First-principles data

| formula | symmetry | case | method | remark | result |
|---|---|---|---|---|---|
| amorphous In-Ga-Zn oxide (In:Ga:Zn = 4:2:3) | - | O atom (bonded to 3 In and 1 Zn; 3.31 Å from the defect) at an O vacancy (charge 0; the missing O was bonded to 4 In; nearest metals In at 2.2 Å, In at 2.2 Å, In at 2.4 Å, In at 2.4 Å and In at 3.1 Å) | DFT (r2SCAN) | such values missed their lab check; a learned potential made the glass | ¹⁷O quadrupole coupling C_Q (eQV_zz/h) 2.41 MHz; electric field gradient asymmetry parameter 0.18 |
| aluminium | Fm-3m | complex of substitutional Si_Al with off-centre F_Al, 108 atoms in the defect-free supercell | PBEsol on rescaled r2SCAN geometries | not checked against measurements; takes r2SCAN's k-mesh correction, which is too large for this functional; may include binding to the vacancy beside F; only an order of magnitude, with no vibrational entropy | log₁₀ K_pair at 100 °C (dilute-limit equilibrium ratio of pair concentration to the product of isolated-solute concentrations, all per host atom) 1.9; log₁₀ K_pair at 400 °C (dilute-limit equilibrium ratio of pair concentration to the product of isolated-solute concentrations, all per host atom) 1.5 |
| periodic (110) heterostructure of rutile-structured TiO2 and GeO2 | - | 3 and 1 cation planes in turn, stress-free, space group Pmmm | DD-PBE0 on r2SCAN+rVV10 geometries | not checked against measurements | computed band gap E_g 2.99 eV |
| chlorine at the symmetric [1-10] tilt boundary Σ3 (112) of fcc rhodium | - | replacing Rh, 1.41 solute atoms per nm² | r2SCAN + Landauer transport | this method missed its lab check on pure metals' clean boundaries; may not be converged | RA_doped − RA_clean 0.055 fΩ m²; specific resistance 0.423 fΩ m²; ⟨R⟩, average electron reflection probability 49.5 %; area-normalized Landauer conductance 1.170 ×10¹⁵ S/m² |
| In-Ga-Zn oxide (amorphous, 2:1:3 metal atomic ratio) | - | In atom (neighbours O at 2.17, 2.18, 2.20, 2.20, 2.20 and 2.26 Å; nearest metal Zn at 3.16 Å; 5.67 Å from the defect) at an O vacancy holding one H (charge 0; as H on metal; the missing O was bonded to 2 In and 1 Zn; nearest metals Zn at 1.8 Å, In at 2.1 Å, In at 2.3 Å, In at 3.4 Å and Zn at 3.4 Å) | DFT (r2SCAN) | a learned potential made the glass; it may ionize in a larger cell; this form is never the stable one in HSE06 | s-projected atomic spin population (PAW sphere) 0.003 electrons; p contribution to the atom's net spin in its projector augmented-wave (PAW) sphere 0.002 electrons; d-projected spin population within the atomic PAW sphere 0.001 electrons |
| oxygen vacancy (V_O) close to the interface between amorphous SiO2 and amorphous InGaZnO4 | - | layer: amorphous SiO2, distance from interface 2: 3.0 Å, bonded atoms: 2 Si | hybrid DFT (HSE06) | one site in one model; this method missed its lab check | isotropic 29Si hyperfine parameter at the most spin-polarized atom in charge state +1 -1097.7 MHz |
| In-Ga-Zn oxide (amorphous, 1:3:6 metal atomic ratio) | - | O atom (bonded to 1 In, 1 Ga and 2 Zn; 2.95 Å from the defect) at interstitial H (charge -1; as H on metal; nearest metals Ga at 1.6 Å, Zn at 2.0 Å, Zn at 2.1 Å, Zn at 3.2 Å and Zn at 3.3 Å) | LAK on r2SCAN geometries | such values missed their lab check; a learned potential made the glass; usually not the lowest form at this charge | ¹⁷O quadrupole coupling C_Q (eQV_zz/h) -3.26 MHz |
| a-InGaZnO4 (cooling rate 3 K/ps) | - | Ga atom (bonded to 5 O; to 4 O without the defect; 3.32 Å from the defect) at an O vacancy (charge 0; the missing O was bonded to 2 In and 1 Zn; nearest metals Zn at 1.6 Å, In at 1.9 Å, In at 1.9 Å, Ga at 3.3 Å and Zn at 3.6 Å) | LAK on r2SCAN geometries | such values missed their lab check; a learned potential made the glass | ⁷¹Ga NMR quadrupolar coupling parameter C_Q -12.6 MHz |
| the gas-phase reaction Al(CF3)Cl2 → Al(CF3)Cl + Cl | - | - | a collision-limit estimate on r2SCAN-D4//PBE0-D3(BJ) | not checked against measurements | log10 of an upper bound on the high-pressure rate constant in s⁻¹ at 200 °C -35.9; log10 of an upper bound on the high-pressure rate constant in s⁻¹ at 300 °C -26.7; log10 of an upper bound on the high-pressure rate constant in s⁻¹ at 400 °C -20.2 |
| surface reaction NH3_ads → NH2_ads + H_ads on Ru(0001) with 5.9 × 10¹⁴ cm⁻² of preadsorbed NH | - | slab area 1.02 × 10⁻¹⁴ cm² per cell | RPBE//rev-vdW-DF2 | the layer rearranges into a lower form than its reference | reverse activation barrier from the separately adsorbed products 1.37 eV |
| periodic (001) heterostructure of rutile-structured TiO2 and GeO2 | - | 1 and 1 cation planes in turn, stress-free, space group Cmmm, the ideal rutile cell's axes a ≤ b, single domain at 0 K and fixed strain | r2SCAN+rVV10 with PBEsol's Born charges and ε∞ | this method missed its lab check; undoped rutile TiO2 comes out much too soft | smallest principal static dielectric constant ε_s,min 22.4; intermediate principal static relative permittivity 35.3; maximum principal static relative permittivity 99.8 |
| gas-phase dissociation SnMe2Br2⁻ → SnMeBr2⁻ + CH3 | - | - | ωB97M-V//ωB97X-D3(BJ) | not checked against measurements | reaction energy for dissociation at 0 K 1.01 eV |
| fully H-covered Si(110) (one terminal H per top Si) | - | F atom (bonded to Si of the surface; one of 2 alike) of reacted XeF2 (split into Xe (with no bond to the surface) and 2 × F (on Si)), areal coverage of 0.80 per square nanometer | r2SCAN+rVV10 | other products may be lower | adsorbate–surface F–Si bond length 1.62 Å; height relative to the topmost heavy atom of the surface before adsorption 1.3 Å |
| α-quartz SiO2(10-10) with 7.6 vicinal silanols per nm² | - | band of the O-H stretch of hydrogen-bonded OH bonded to Si (5 modes per cell), 1.3 nm² cell | rev-vdW-DF2 | such values missed their lab check in r2SCAN+rVV10 | intensity-weighted band centre (harmonic) 3235 1/cm |
| hydroxyl-covered monoclinic HfO2(-111) with OH densities of 2.3 nm⁻² (terminal) and 2.3 nm⁻² (bridging) | - | Cl atom (in C3H7Cl2Si; bonded to Si, and to Hf of the surface) of reacted Si(nPr)Cl3 (split into C3H7Cl2Si (on Hf and O) and Cl (on Hf)), areal coverage of 0.76 per square nanometer | r2SCAN ΔSCF on r2SCAN+rVV10 geometries | its lab check passed, but had no case like this; other products may be lower | Cl 2p3/2 core-electron binding energy (CEBE) from the adsorbate-free substrate's vacuum level on a scale anchored to one measured line 205.04 eV |
| gaseous SnOCl2 | - | name: dichlorooxotin | B2GP-PLYP-D3(BJ)//ωB97X-D3(BJ) | not checked against measurements | vertical ionisation energy (VIE) 10.49 eV; AIE 10.03 eV; vertical electron affinity 1.67 eV; AEA 2.79 eV; vertical detachment energy of the anion 4.16 eV |
| the gas-phase dissociation Si(nPr)(OMe)2⁻ → Si(OMe)2 + nPr⁻ | - | - | ωB97M-V//ωB97X-D3(BJ) | not checked against measurements | reaction energy for dissociation at 0 K 2.78 eV |
| indium monophosphide | - | In-site vanadium | hybrid DFT (HSE06) | this method missed its lab check | sole stable charge state 0.00 e |
| reaction Ta(N(CH3)2)* → Ta(CH3NCH2)* + H* on Si-terminated TaSi2(10-12) | - | - | harmonic transition-state theory on optB88-vdW//rev-vdW-DF2 | the same calculation in rev-vdW-DF2 missed its lab check on barriers; the barrier may be too low, as DFT didn't follow the whole path | log₁₀ of the forward rate constant k_f (s⁻¹) at 200 °C 2.4; log₁₀ of the forward rate constant k_f (s⁻¹) at 300 °C 4.2; log₁₀ of the forward rate constant k_f (s⁻¹) at 400 °C 5.4; log10 of the backward rate constant in site⁻¹ s⁻¹ at 300 °C and unit coverages 5.7 |
| wurtzite AlN with Ca on 8.33% of the cation sites and O on 8.33% of the anion sites | - | stress-free, one quasi-random Al44Ca4N44O4 cell | DFT (r2SCAN) | - | stiffened longitudinal acoustic velocity along c 10.38 km s⁻¹ |
| AlN | P63mc | Al vacancy at the threading edge (a-type) dislocation, Burgers vector 1/3⟨11-20⟩, line along [0001], glide plane (1-100), core structure: 4 ring, one defect per 10.0 Å of line | HSE06 on r2SCAN geometries | the same calculation in r2SCAN missed its lab check in Si; may include the metastable core's own relaxation | defect–dislocation binding energy at midgap E_F, q = -1 at the core and q = -2 in the bulk, positive for attraction 4.89 eV; binding energy to the dislocation in charge state +1 (positive = attractive) 6.37 eV; binding energy to the dislocation in charge state -1 (positive = attractive) 5.34 eV; binding energy to the dislocation in charge state -2 (positive = attractive) 4.66 eV; binding energy to the dislocation in charge state -3 (positive = attractive) 4.07 eV |
| elementary step SiCl3* → SiCl2* + Cl* on the Si-terminated (011) surface of PtSi (axes b < a < c) | - | - | RPBE//rev-vdW-DF2 | not checked against measurements | ΔE_r (each adsorbed species calculated separately) -0.18 eV |
| gas-phase reaction ZnMe(NHMe) → ZnMe + NHMe | - | - | r2SCAN-D4//PBE0-D3(BJ) | not checked against measurements | bond dissociation enthalpy, ΔH_298 295.4 kJ/mol |
| In-Ga-Zn oxide (amorphous, 5:1:6 metal atomic ratio) | - | O atom (bonded to 1 In and 2 Zn; to 2 In and 2 Zn without the defect; 2.61 Å from the defect) at an O vacancy holding one H (charge -1; as H on metal; the missing O was bonded to 4 In; nearest metals In at 1.7 Å, In at 2.2 Å, In at 2.3 Å, In at 2.6 Å and In at 3.7 Å) | HSE06 on r2SCAN geometries | such values missed their lab check; a learned potential made the glass; it may ionize in a larger cell; metals trap two of the electrons, and in HSE06 such forms are almost never as stable as charge +1 | ¹⁷O quadrupole coupling C_Q (eQV_zz/h) 4.88 MHz |